DFT results

rev-vdW-DF2 gives MoI4 adsorbed on Mo(110) precovered with 5.3 I per nm² (1.12 nm² cell) (remark: an adsorbed state may be short-lived) a q_Bader(ads) of -0.14 e, a ΔΦ_ads of 0.41 eV and a largest harmonic frequency of the adsorbed species of 255 cm^-1.
r2SCAN+rVV10 gives (1,5-cyclooctadiene)(ethylcyclopentadienyl)iridium adsorbed on bare Ir(111) (coverage 0.63 per nm², intact) (remark: partly dissociated, with a bond stretched by over 18%) a total Bader charge summed over the adsorbate atoms, net of nuclear charge of 0.30 e and a change in work function on adsorption (ΔΦ) of -1.45 eV.
rev-vdW-DF2 predicts that atomic H adsorbed on Si-terminated TaSi2(10-12) precovered with 7.9 N per nm² (1.53 nm² cell) (remark: the surface itself rearranges; the search may have missed a lower arrangement of the layer; may include a further rebuilding of the surface) has a q_Bader(ads) of -0.65 e, a ΔΦ_ads of -0.08 eV and a largest harmonic frequency of the adsorbed species of 2137 cm^-1.
rev-vdW-DF2 predicts that an adsorbed H atom on the Al-terminated Al3Ti(110) surface precovered with 3.6 CH3CH(CH3)O/nm² (1.4 nm² cell) has a q_Bader(ads) of -0.79 e, a ΔΦ_ads of -0.01 eV and a largest harmonic frequency of the adsorbed species of 1283 cm^-1.
rev-vdW-DF2 predicts that CH2C(CH)CH2/Ni2Al3(10-11) (Al-terminated) has a q_Bader(ads) of -2.17 e, a work function shift on adsorption at 1 adsorbate per 1.21 nm² of -0.05 eV and a largest harmonic frequency of the adsorbed species of 3065 cm^-1.
r2SCAN+rVV10 predicts that Pt(MeCp)Me3 adsorbed on fluorinated bixbyite Y2O3(111), with 3.1 bridging F per nm² (coverage 0.52 per nm², intact) has a total Bader charge summed over the adsorbate atoms, net of nuclear charge of 0.00 e and a change in vacuum level on adsorption of -0.19 eV.
rev-vdW-DF2 predicts that Co(CO)3(NO)* on Co/Si-terminated CoSi(100) precovered with 5.1 CH3/nm² (1.17 nm² cell) (remark: the surface itself rearranges; the layer rearranges into a higher form than its reference, and a lower one may exist; an adsorbed state may be short-lived) has a q_Bader(ads) of -2.14 e, a ΔΦ_ads of 0.56 eV and a largest harmonic frequency of the adsorbed species of 1998 cm^-1.
r2SCAN+rVV10 predicts that RuCp2 adsorbed on hydroxylated MgO(111), with 13.1 bridging OH per nm² (coverage 1.09 per nm², intact) has a total Bader charge summed over the adsorbate atoms, net of nuclear charge of 0.00 e and a change in vacuum level on adsorption of 0.11 eV.
r2SCAN+rVV10 gives NO adsorbed on hydroxylated wurtzite ZnO(0001) with 5.6 bridging OH per nm² (coverage 0.92 per nm², intact) (remark: a self-trapped state could be lower; the gap nearly closes, so it's sensitive to the cell and method; the slab has an unscreened polarization field; a bond of the surface opens) a total Bader charge summed over the adsorbate atoms, net of nuclear charge of -0.09 e, a change in vacuum level on adsorption of 0.59 eV and a size of the Hirshfeld-partitioned spin moment on the adsorbed species of 0.01 Bohr magnetons.
rev-vdW-DF2 gives RhF5 adsorbed on Si-terminated MnP-type RhSi(011) (axes b < a < c) precovered with 7.6 F per nm² (1.58 nm² cell) (remark: the surface itself rearranges; the layer rearranges into a higher form than its reference, and a lower one may exist; an adsorbed state may be short-lived; the search may have missed a lower arrangement of the layer) a q_Bader(ads) of -1.91 e, a ΔΦ_ads of 0.58 eV and a largest harmonic frequency of the adsorbed species of 571 cm^-1.
rev-vdW-DF2 predicts that SiCl2N(CH3)2 on (110)-oriented tetragonal MoSi2 with a mixed Mo/Si terminating layer (remark: some starts fell apart, so it may be short-lived) has a q_Bader(ads) of -0.56 e, a work function shift on adsorption at 1 adsorbate per 1.25 nm² of 0.05 eV and a largest harmonic frequency of the adsorbed species of 3033 cm^-1.
r2SCAN+rVV10 predicts that adsorbed NH2 on clean RuO2(110) (coverage 0.85 per nm², intact) (remark: the slab's magnetism is unchecked; the slab's magnetism is probably much exaggerated) has a total Bader charge summed over the adsorbate atoms, net of nuclear charge of -0.16 e, a change in work function on adsorption (ΔΦ) of -0.34 eV and a size of the Hirshfeld-partitioned spin moment on the adsorbed species of 0.04 Bohr magnetons.
rev-vdW-DF2 predicts that HI adsorbed on a PtSi(011) slab (axes b < a < c), Si-terminated and precovered with 6.3 I per nm² (1.58 nm² cell) (remark: the surface itself rearranges) has a q_Bader(ads) of -0.03 e, a ΔΦ_ads of 0.14 eV and a largest harmonic frequency of the adsorbed species of 2035 cm^-1.
rev-vdW-DF2 gives CHOH adsorbed on Al-terminated D023-ZrAl3(110) a q_Bader(ads) of -1.29 e, a work function shift on adsorption at 1 adsorbate per 1.47 nm² of 0.34 eV and a largest harmonic frequency of the adsorbed species of 3552 cm^-1.
rev-vdW-DF2 predicts that atomic chlorine adsorbed on the Si-terminated (110) surface of Mo3Si with 8.9 preadsorbed carbon atoms per nm² (1.35 nm² cell) (remark: the surface itself rearranges; may include a further rebuilding of the surface) has a q_Bader(ads) of -0.75 e, a ΔΦ_ads of 0.30 eV and a largest harmonic frequency of the adsorbed species of 325 cm^-1.
rev-vdW-DF2 gives SiH3SiH2 on the hfac-covered Rh(111) surface (1.3 hfac nm⁻²) (1.57 nm² cell, hfac: hexafluoroacetylacetonate) a q_Bader(ads) of 0.87 e, a ΔΦ_ads of -0.35 eV and a largest harmonic frequency of the adsorbed species of 2184 cm^-1.
rev-vdW-DF2 gives Ni(tmeda)Cl2 adsorbed on Al/Ni-terminated NiAl(110) precovered with 5.5 C2H5 per nm² (1.64 nm² cell, tmeda: tetramethylethylenediamine) (remark: the layer has a lower arrangement that the search missed; the search may have missed a lower arrangement of the layer) a q_Bader(ads) of -0.46 e, a ΔΦ_ads of -1.25 eV and a largest harmonic frequency of the adsorbed species of 3072 cm^-1.
rev-vdW-DF2 gives CH3 adsorbed on Al/Sc-terminated Al3Sc(111) precovered with 3.0 (Cp) per nm² (2.03 nm² cell) (remark: the surface itself rearranges; may include a further rebuilding of the surface) a q_Bader(ads) of -0.77 e, a ΔΦ_ads of -0.01 eV and a largest harmonic frequency of the adsorbed species of 2996 cm^-1.
r2SCAN+rVV10 predicts that N2O adsorbed on amine-functionalized monoclinic HfO2(001) with bridging NH2 and bridging OH at 3.8 and 3.8 per nm², respectively (coverage 0.95 per nm², intact) (remark: the surface is metastable, as it has a lower form) has a total Bader charge summed over the adsorbate atoms, net of nuclear charge of -0.02 e and a change in vacuum level on adsorption of -0.12 eV.
rev-vdW-DF2 predicts that SiH3Cl adsorbed on Si-terminated CoSi2(111) precovered with 2.7 Me-amd per nm² (1.49 nm² cell, Me-amd: N,N'-dimethylacetamidinate) (remark: the layer has a lower arrangement that the search missed) has a q_Bader(ads) of -0.11 e, a ΔΦ_ads of 0.53 eV and a largest harmonic frequency of the adsorbed species of 2229 cm^-1.
r2SCAN+rVV10 gives EtOH adsorbed on Ge(111), with one Cl on each top Ge atom (coverage 0.80 per nm², intact) a total Bader charge summed over the adsorbate atoms, net of nuclear charge of 0.00 e and a change in vacuum level on adsorption of 0.22 eV.
rev-vdW-DF2 gives chd adsorbed on Ru(0001) precovered with 2.5 acac per nm² (1.59 nm² cell, acac: acetylacetonate, chd: 1,3-cyclohexadiene) a q_Bader(ads) of -0.31 e, a ΔΦ_ads of -0.28 eV and a largest harmonic frequency of the adsorbed species of 3126 cm^-1.
rev-vdW-DF2 predicts that Al(CH3CH(CH2)CH3)3Cl adsorbed on Al/Ru-terminated RuAl(110) has a q_Bader(ads) of -0.54 e, a work function shift on adsorption at 1 adsorbate per 1.77 nm² of -0.13 eV and a largest harmonic frequency of the adsorbed species of 3023 cm^-1.
r2SCAN+rVV10 gives HNMe2 adsorbed on α-cristobalite SiO2(101) with 4.9 NH2 per nm² (coverage 0.61 per nm², intact) (remark: the surface is metastable, as it has a lower form) a total Bader charge summed over the adsorbate atoms, net of nuclear charge of 0.02 e and a change in vacuum level on adsorption of 0.03 eV.